Computed values

ordered Ca$_2$SnSe$_{2.5}$S$_{0.5}$ [C2, no. 5] | hybrid DFT (HSE06) (remark: doubtful: it includes the strain energy of another functional's geometry) | mixing enthalpy with respect to Immm Ca$_2$SnS$_3$ and Immm Ca$_2$SnSe$_3$ 4.066 meV/atom